Calculated properties

Within RPBE, a two-dimensional crystal of CuCrO$_4$ (remark: doubtful: it includes the strain energy of another functional's geometry) is found to have an E$_f$ of -0.95 eV/atom.